DFT results

Pd3PtP (#12); DFT (r2SCAN); volume per atom 15.1 Å^3/atom
ZnBaP, (010)-oriented film, roughly 12 angstroms thick, using the ordered phase's crystallographic axes, outermost zinc atoms replaced by mercury; DFT (PBEsol); CBM depth below vacuum 3.16 eV
Sn3Pb5S4Se4 (#25), In at the Sn position (InSn) (site 3 of 3), 1/6 substitution; r2SCAN+rVV10+SOC (remark: doubtful: it includes the strain energy of another functional's geometry); energy of substitution -0.03 eV
CaPd2Sn, (001) film, about 11 Å thick (on the ordered crystal's own axes), with Sr for the outermost Ca; HSE12; mean density of states in a window of roughly ±0.2 eV centred on EF 0.269 states/eV per atom
PdPt4Fe, (101)-oriented film, film thickness ~11 Å; DFT (r2SCAN); vacuum work function 5.08 eV
HgRbSbSe3 (#14), In at the Hg position (InHg), 1/4 substitution; DFT (r2SCAN) (remark: doubtful: the k-mesh, or the interpolation on it, may be too coarse); energy of substitution -0.16 eV
PtMgO3 (#161); DFT (PBEsol); elastic stiffness c13 158.3 GPa; elastic stiffness c33 255.3 GPa; elastic stiffness c44 128.8 GPa; Voigt-Reuss-Hill Poisson ratio ν_VRH 0.306; speed of sound (longitudinal, polycrystalline) 6.121 km/s; shear sound speed (polycrystalline) 3.237 km/s
Ir2Ti3Si3 (#63), Ag at the Ir position (AgIr), 1/12 substitution; DFT (PBEsol); mean density of states in a window of roughly ±0.4 eV centred on EF 0.649 states/eV per atom
HfCrSi (Pnma); SevenNet-l3i5 (machine-learned potential); volume per atom 15.3 Å^3/atom
Sc3Pd12Sn (P4/mmm), neutral Pd vacancy (site 5 of 5), 32-atom cell, from the pure elements; DFT (r2SCAN); formation enthalpy 1.40 eV
PtSn2S6 (#12), two-dimensional (2D) nanosheet, 1L; HSE12; CBM depth below vacuum 4.43 eV
AlB2-type hafnium diboride (#191), Al at the Hf position (AlHf), 12.5% Al doping; hybrid DFT (HSE06); mean density of states in a window of roughly ±0.4 eV centred on EF 0.073 states/eV per atom
(001)-oriented BiSrAs surface (#63), 10.8 Å thin film; optB88-vdW (remark: doubtful: it includes the strain energy of another functional's geometry); surface energy σ 0.54 J/m2
Al6Cu6Ti (#12); DFT-LDA; mean density of states in a window of roughly ±0.4 eV centred on EF 0.324 states/eV per atom
Pd4Zr3P4 (#71), Se at the P position (SeP) (8-fold site), 1/12 substitution; hybrid DFT (HSE06); mean density of states in a window of roughly ±0.4 eV centred on EF 0.292 states/eV per atom
V3W3N4 (P4mm), (110) surface, 8.2 Å film; hybrid DFT (HSE06); mean density of states in a window of roughly ±0.2 eV centred on EF 0.472 states/eV per atom